## w-aluminum nitride, interstitial Al, charge +3, Cs symmetry, local vibrational mode: the highest of 2, mostly of atoms other than the defect's Al
r2SCAN results
remark: may lie within the host's longitudinal optical band
ω_harm: 924 cm^-1
ω_harm (¹⁴N → ¹⁵N at a nearby N site): 916 cm^-1